DFT results

crystal  space group  method  result
ZrNiZn5  P4/mmm  r²SCAN  modulus of the nickel nuclear quadrupole coupling e²Qq/h 2.68 MHz; highest NQR transition frequency for Ni 1.34 MHz
Zr2Ni6Ga  P-3m1  r²SCAN  modulus of the nickel nuclear quadrupole coupling e²Qq/h 10.0 MHz; highest NQR transition frequency for Ni 5.51 MHz; zz component of the Ga electric-field-gradient tensor in its principal axis system -5.18 ×10²¹ V/m²; asymmetry parameter of the electric field gradient at Ga 0.00; modulus of the gallium nuclear quadrupole coupling e²Qq/h 21.4 MHz; highest NQR transition frequency for Ga 10.7 MHz
La5As4N  I4  r2SCAN+rVV10  modulus of the nitrogen nuclear quadrupole coupling e²Qq/h 0.631 MHz; highest NQR transition frequency for N 0.473 MHz
C7H8ClNO3S  Cc  r2SCAN+rVV10  modulus of the sulfur nuclear quadrupole coupling e²Qq/h 1.87 MHz; highest NQR transition frequency for S 0.942 MHz; zz component of the Cl electric-field-gradient tensor in its principal axis system 34.4 ×10²¹ V/m²; asymmetry parameter of the electric field gradient at Cl 0.13; modulus of the chlorine nuclear quadrupole coupling e²Qq/h 68.0 MHz; highest NQR transition frequency for Cl 34.1 MHz
PbSb2O6-type SrSb2O6  -  r²SCAN  modulus of the antimony nuclear quadrupole coupling e²Qq/h 52.5 MHz; highest NQR transition frequency for Sb 15.7 MHz; zz component of the O electric-field-gradient tensor in its principal axis system -8.64 ×10²¹ V/m²; asymmetry parameter of the electric field gradient at O 0.93; modulus of the oxygen nuclear quadrupole coupling e²Qq/h 5.35 MHz; highest NQR transition frequency for O 1.43 MHz
Sr3ZnGe2O8  P-3m1  r²SCAN  modulus of the germanium nuclear quadrupole coupling e²Qq/h 36.5 MHz; highest NQR transition frequency for Ge 6.09 MHz
Ac3ONSe2  C2/m  r2SCAN+rVV10  modulus of the nitrogen nuclear quadrupole coupling e²Qq/h 0.499 MHz; highest NQR transition frequency for N 0.393 MHz
BaZnGe  P-6m2  r²SCAN  modulus of the zinc nuclear quadrupole coupling e²Qq/h 31.7 MHz; highest NQR transition frequency for Zn 9.51 MHz; zz component of the Ge electric-field-gradient tensor in its principal axis system -2.26 ×10²¹ V/m²; asymmetry parameter of the electric field gradient at Ge 0.00; modulus of the germanium nuclear quadrupole coupling e²Qq/h 10.7 MHz; highest NQR transition frequency for Ge 1.78 MHz
La4BiAsTe2  P2/m  r2SCAN+rVV10  modulus of the arsenic nuclear quadrupole coupling e²Qq/h 6.74 MHz; highest NQR transition frequency for As 3.46 MHz
PbY2CoO6  P2_1/c  r2SCAN+U  modulus of the cobalt nuclear quadrupole coupling e²Qq/h 88.9 MHz; highest NQR transition frequency for Co 17.5 MHz
ordered Mg0.5Zn0.5Te  Pna2_1  r2SCAN+rVV10  modulus of the zinc nuclear quadrupole coupling e²Qq/h 0.294 MHz; highest NQR transition frequency for Zn 0.083 MHz
Sr7CaCoFe7O24  R3m  r2SCAN+U  modulus of the cobalt nuclear quadrupole coupling e²Qq/h 111 MHz; highest NQR transition frequency for Co 23.9 MHz